Computed values

r2SCAN meta-GGA run on Ru2ZrSi [Cmcm] finished: unscreened plasma energy of free electrons = 3.06 eV, lowest plasmon = 21.33 eV, sunlight absorbed by an opaque piece = 47 %, daylight through a 10 nm film = 17 %, width of hyperbolic range = 0.00 eV, mean interband ε2 from 800 to 2500 nm = 24
r2SCAN meta-GGA run on Ti3ZnGa2 [P4/mmm] finished: unscreened plasma energy of free electrons = 3.73 eV, least unscreened plasma energy over polarisations = 2.32 eV, lowest plasmon = 15.65 eV, sunlight absorbed by an opaque piece = 45 %, daylight through a 10 nm film = 26 %, width of hyperbolic range = 0.00 eV
r2SCAN meta-GGA run on AgIn5 [Cmmm] finished: unscreened plasma energy of free electrons = 9.18 eV, least unscreened plasma energy over polarisations = 8.99 eV, lowest plasmon = 11.11 eV, plasmonic quality −ε1/ε2 at 633 nm = 2.5, sunlight absorbed by an opaque piece = 11 %, daylight through a 10 nm film = 15 %
r2SCAN meta-GGA run on Y3P2S [Immm] finished: unscreened plasma energy of free electrons = 4.45 eV, least unscreened plasma energy over polarisations = 4.37 eV, lowest plasmon = 1.49 eV, width of clear window above plasmon = 0.42 eV, sunlight absorbed by an opaque piece = 57 %, daylight through a 10 nm film = 63 %
r2SCAN meta-GGA run on La2AgAl6Si4 [R-3m] finished: unscreened plasma energy of free electrons = 3.78 eV, least unscreened plasma energy over polarisations = 1.61 eV, lowest plasmon = 14.28 eV, sunlight absorbed by an opaque piece = 49 %, daylight through a 10 nm film = 23 %, width of hyperbolic range = 0.15 eV
r2SCAN meta-GGA run on CaInGa2 [P4/mmm] finished: unscreened plasma energy of free electrons = 7.68 eV, least unscreened plasma energy over polarisations = 7.59 eV, lowest plasmon = 12.63 eV, plasmonic quality −ε1/ε2 at 633 nm = 1.6, sunlight absorbed by an opaque piece = 17 %, daylight through a 10 nm film = 20 %
r2SCAN meta-GGA run on NiPt3Al4 [R3] finished: unscreened plasma energy of free electrons = 2.65 eV, least unscreened plasma energy over polarisations = 2.60 eV, lowest plasmon = 21.21 eV, sunlight absorbed by an opaque piece = 46 %, daylight through a 10 nm film = 27 %, width of hyperbolic range = 0.00 eV
r2SCAN meta-GGA run on Mg5Pd2Pt [Pbam] finished: unscreened plasma energy of free electrons = 5.28 eV, least unscreened plasma energy over polarisations = 5.07 eV, lowest plasmon = 8.19 eV, plasmonic quality −ε1/ε2 at 633 nm = 1.2, sunlight absorbed by an opaque piece = 24 %, daylight through a 10 nm film = 36 %